Computed values

When a C atom (in C2H5; bonded to 2 H and C, and to 3 Ru of the surface) of the adsorbed product of the step ZnEt2 → ZnEt* + Et* on bare Ru(0001) (coverage 0.99 per nm²) is calculated with RPBE ΔSCF on r2SCAN+rVV10 geometries (remark: its lab check passed, but had no case like this; the product may have lower forms), the core-level C 1s binding energy (from the Fermi level, calibrated to one measured line) is 284.43 eV.